Within r2SCAN+D3(BJ), rhombohedral C₄F₆ (R3̄m, no. 166) is found to have an E_f of -1.2 eV per atom.
monoclinic Al₂NaS₃I (Cm, no. 8) was studied in PET-OMat-S (machine-learned potential), where its E_f equals -1.1 eV per atom.